DFT results

According to DD-PBE0 on HSE06 geometries, the F_i–Mn_Ga pair in GaN (gallium nitride) (charge +2, spin 1/2, about Cs symmetry, nucleus: Ga with 4 N at 1.93 to 2.04 Å, 3.24 Å from the atom with the most spin, mean of 2 alike) (remark: may be spin-contaminated; the isotropic part lacks core polarization) has a gallium-69 contact hyperfine constant of 41.3 MHz and a ⁶⁹Ga anisotropic hyperfine parameter b (A∥ = a + 2b) of 1.80 MHz.
At the HSE06 level, N on O's site next to interstitial Li in beta-Ga2O3 (C2/m) (charge +1, spin 1/2, on the O site with 3 Ga at a mean 1.87 Å, about C1 symmetry, nucleus: Ga with 5 O at 1.94 to 2.13 Å and 1 N at 1.95 Å, 1.95 Å from the atom with the most spin) (remark: the isotropic part lacks core polarization) shows a gallium-69 contact hyperfine constant of -118 MHz and a ⁶⁹Ga anisotropic hyperfine parameter b (A∥ = a + 2b) of 2.08 MHz.